Within transition-state theory on rev-vdW-DF2//r2SCAN+rVV10, the reaction NMe2* → NMe* + CH3* (ligand's decomposition on a metal; following HNMe2 → NMe2* + H) on Ru(0001) surface, no adsorbates or surface termination groups (surface supercell of 1.01 nm²) (remark: a lower path may exist) is found to have a log₁₀ of the first-order rate constant for barrier crossing at 100 °C, in s⁻¹ of -5.3, a log₁₀ of the first-order rate constant for barrier crossing at 200 °C, in s⁻¹ of -1.4, a log₁₀ of the first-order rate constant for barrier crossing at 300 °C, in s⁻¹ of 1.2 and a log₁₀ of the first-order rate constant for barrier crossing at 400 °C, in s⁻¹ of 3.0.